First-principles data

## BaSeO (Cc)
MACE-MPA-0 (machine-learned potential) results
remark: doubtful: it relaxed to a cell whose proportions differ from the given one's by over 8%
compression modulus: 36 GPa

## monoclinic MnFe2 (C2/m, no. 12), -2.4% biaxial strain in the (010) plane, other dimensions held
PBEsol results
density of states within about 0.4 eV of the Fermi energy: 1.204 states/eV per atom
highest spin moment of any atom: 1.169 Bohr magnetons
mean in-plane normal stress in the tension-positive convention: -13.76 GPa

## rhombohedral LiCu3O2 (R-3m, no. 166)
PBEsol results
atomic volume: 12.4 Å³ per atom

## monoclinic CoNi7Si3Ge (Pm, no. 6)
RPBE results
density of states within about 0.4 eV of the Fermi energy: 0.446 states/eV per atom

## MgCd2ZnTe4 (P3m1)
PBEsol results
electron effective mass: 0.09 m_e

## tetragonal LuFe2B2 (I4/mmm, no. 139)
r²SCAN+rVV10 results
magnetization M: 0.64 μ_B/atom

## 2H delafossite copper gallium oxide, +1.6% biaxial strain in the (0001) plane, other dimensions held
PBE results
strain energy: 4.813 meV atom⁻¹
mean in-plane normal stress in the tension-positive convention: 4.410 GPa

## Cd3SeTe2 (P3m1)
PBEsol+D3 results
heat of formation: -0.33 eV/atom

## Au2CoIn (P3m1), on the lattice of Au2AgIn
PBEsol results
calculated band gap: 0.00 eV

## tetragonal LiLa3In4 (I4mm, no. 107)
PBEsol results
mass per unit volume: 6.561 g cm⁻³
average distance from each atom to its closest neighbor: 3.135 Å
a-axis length: 7.271 Å
unit cell dimension c: 8.453 Å
mean bond length between the Li site and its 13 nearest neighbours: 3.442 Å

## hexagonal ordered Sn0.5Ge0.5 (P63mc, no. 186)
r²SCAN+SOC results
atomic volume: 28.7 Å³ per atom

## Ga3AlAs4 (Amm2), at 6 GPa
GW (G0W0@PBE) results
calculated band gap: 1.64 eV
experiment: Ga0.75Al0.25As (alloy, F-43m): band gap = 1.81 eV (film, 300 K, direct, reflectivity)

## cubic ordered Ta0.25Nb0.75 (Fm-3m, no. 225)
r2SCAN results
atomic volume: 18.2 Å³ per atom

## WO3 (P4/nmm), -4.5% biaxial strain in the (110) plane, other dimensions held
HSE06@PBE results
calculated band gap: 2.25 eV
experiment: unstrained WO3 (P21/c): band gap = 2.7 eV (indirect)

## Fe2CoNi (P4/mmm), -1% biaxial strain in the (001) plane
PBEsol results
magnetization M: 2.01 μ_B/atom

## Hf3SiO8 (P2/m), at 10 GPa
PBE0@PBE results
calculated smallest valence-to-conduction band gap at the same k-point: 5.755 eV